DFT-PBEsol run on Pt2GeSi, (001) film, about 7 Å thick (on the ordered crystal's own axes), with Pb for the outermost Ge finished: mean distance to the nearest neighbour = 2.442 Å, height between the outermost atoms = 6.661 Å, distance from a replaced site to the nearest atom of the rest of the film = 2.893 Å